Task: estimate the LAK on r²SCAN geometries result for an O atom (bonded to 2 In and 2 Ga; 4.00 Å from the defect) at an O vacancy holding one H (charge -1; as H on metal; the missing O was bonded to 4 Ga; nearest metals Ga at 1.4 Å, Ga at 1.8 Å, Ga at 2.3 Å, Ga at 2.5 Å and Ga at 3.3 Å) in amorphous In-Ga-O with In:Ga = 1:5 (remark: such values missed their lab check; a learned potential made the glass; it may ionize in a larger cell; metals trap two of the electrons, and in HSE06 such forms are almost never as stable as charge +1).
Answer: ¹⁷O quadrupolar coupling constant C_Q -1.54 MHz

Q: What does LAK on r²SCAN geometries give for an O atom (bonded to 1 In and 2 Ga; 3.38 Å from the defect) at interstitial H (charge +1; as a hydroxyl; nearest metals In at 2.5 Å, In at 2.6 Å, In at 2.7 Å, Ga at 2.8 Å and Ga at 2.8 Å) in amorphous In-Ga-O with In:Ga = 1:1 (remark: such values missed their lab check; a learned potential made the glass; includes a lasting rearrangement of the glass)?
A: The ¹⁷O quadrupolar coupling constant C_Q is 6.53 MHz.